r2SCAN meta-GGA gives orthorhombic AlCrF6 (No. 74) a computed least direct gap of 3.35 eV. r2SCAN+rVV10 gives ZnCo4S5 (R3m) a computed least direct gap of 0.90 eV. HSE06 hybrid DFT predicts that BeP2O4F4 (Cc) has a computed least direct gap of 8.34 eV. HSE06 hybrid DFT predicts that orthorhombic AgI2K5O2 (No. 55) has a computed least direct gap of 3.18 eV. HSE06 hybrid DFT predicts that Zr3O4TeS (P4/nmm) has a computed least direct gap of 1.42 eV. HSE06 hybrid DFT predicts that orthorhombic GeLi4O4 (No. 63) has a computed least direct gap of 6.23 eV. HSE06 hybrid DFT predicts that monoclinic Se5Te (No. 5) has a computed least direct gap of 1.03 eV. HSE06 hybrid DFT predicts that tetragonal Cs2MoSe4 (No. 88) has a computed least direct gap of 2.44 eV. r2SCAN+U gives Cs2FeScO4 (F-43m) a computed least direct gap of 3.68 eV. HSE06 hybrid DFT gives KMoO2(AsO4) (C2/c) a computed least direct gap of 4.56 eV. HSE06 hybrid DFT gives K2SnF6 (P-3m1) a computed least direct gap of 7.86 eV. HSEsol predicts that trigonal F6Li2Pb (No. 162) has a computed least direct gap of 5.76 eV, a computed band gap with spin-orbit coupling of 5.65 eV, a density of 5.59 g/cm³ and an energy above competing phases of -51 meV/atom.